{"compound": "NiAgIn4", "space_group": "P4/mmm", "method": "PBEsol+DMFT", "largest paramagnetic-state d-shell local moment at long times [Bohr magnetons]": 0.026, "largest instantaneous d-shell magnetic moment [Bohr magnetons]": 0.955, "mass enhancement factor": 1.085}
{"compound": "MgBeC4", "space_group": "Cmmm", "method": "r2SCAN+rVV10", "density ρ [g cm⁻³]": 2.010, "mean nearest-neighbour distance [angstrom]": 1.488, "average bond length from Mg to its 2 closest atoms [angstrom]": 2.200, "average bond length from Be to its 2 closest atoms [angstrom]": 1.740}
{"compound": "Ca1 Lu1 Zn1", "space_group": "I4mm", "method": "hybrid DFT (HSE06)", "N(E) within ~0.2 eV of EF [states/eV per atom]": 0.643, "⟨vF⟩ [10⁵ m/s]": 4.430, "isotropic shear modulus μ (Hill approximation) [GPa]": 29.49, "modulus of elasticity (Hill average) [GPa]": 70.20, "C11 [GPa]": 74.78, "C12 [GPa]": 15.94}
{"compound": "Br3 Cl5 Sr4", "space_group": "Pm", "system": "+5.4% [100]/[010] shear strain", "method": "DFT (r2SCAN)", "remark": "without LO-TO splitting", "highest phonon wavenumber at q = 0 (without LO–TO splitting) [1/cm]": 203}
{"compound": "Ag1 Pd1 Sc2", "space_group": "P4/mmm", "method": "rVV10", "N(E) within ~0.2 eV of EF [states/eV per atom]": 0.914, "⟨vF⟩ [10⁵ m/s]": 4.253}
{"compound": "InGa3S2Se4", "space_group": "P1", "method": "SevenNet-0+D3(BJ) (machine-learned potential)", "K0 [GPa]": 36}
{"compound": "Cd1 Pb1 S1 Te1", "space_group": "P3m1", "method": "PBEsol+D3(BJ)", "average volume per atom [Å³/atom]": 31.7}
{"compound": "Ge1 Rh3 Sc2", "space_group": "R-3m", "method": "hybrid DFT (HSE06)", "remark": "doubtful: it includes the strain energy of another functional's geometry", "ΔHf [eV/atom]": -1.07}
{"compound": "La1 Se2", "space_group": "P21/c", "method": "DFT (PBEsol)", "average volume per atom [Å³/atom]": 25.0}
{"compound": "Au3 Ni1", "space_group": "P4/mmm", "system": "(001)-plane biaxial strain: -1.5%", "method": "EAM (force field)", "frequency of the lowest Γ-point optical mode (negative values denote imaginary frequencies) [1/cm]": 62.36}
{"compound": "CrB-type YSi", "space_group": "Cmcm", "method": "hybrid DFT (HSE06)", "remark": "without LO-TO splitting", "highest phonon wavenumber at q = 0 (without LO–TO splitting) [1/cm]": 349}
{"compound": "La1 Ni1 Si1", "space_group": "I41md", "method": "DFT (PBEsol)", "N(E) within ~0.2 eV of EF [states/eV per atom]": 0.765}